{"formula": "monoclinic As2Se3", "case": "Rh at the As position (RhAs), 4e Wyckoff site, 3 Se neighbours, mean distance 2.42 Å", "xc": "DD-RSH-CAM", "zero-phonon line energy E_ZPL for capture of a hole by the defect with charge -1 [eV]": 1.45, "lattice relaxation energy for hole capture by the -1 charge state [eV]": 0.39, "average phonon energy for hole capture in charge state -1 [meV]": 22, "lower bound to the Huang-Rhys S factor for hole capture at a centre in charge state -1": 17.6, "classical barrier ΔE_b for non-radiative hole capture in the -1 charge state [eV]": 0.73, "E_em (radiative h⁺ capture, initial charge -1) [eV]": 1.07}
{"formula": "amorphous In-Ga-Zn oxide (In:Ga:Zn = 3:1:1)", "case": "O atom (of a hydroxyl; neighbours Zn at 2.05 Å (which has 5 O), In at 2.21 Å (5 O), In at 2.50 Å (7 O); H at 0.979 Å; 0.98 Å from the defect) at interstitial H (charge -1; as a hydroxyl; nearest metals Zn at 2.6 Å, In at 2.9 Å, In at 2.9 Å, Ga at 3.0 Å and In at 3.1 Å)", "xc": "HSE06 ΔSCF on r2SCAN geometries", "remark": "a learned potential made the glass; it may ionize in a larger cell; metals trap two of the electrons, and in HSE06 such forms are almost never as stable as charge +1; without the cell's charged background, about 0.2 eV higher per unit of positive charge", "O 1s chemical shift in binding energy, referenced to the average of all O sites in the defect-free film [eV]": 0.32}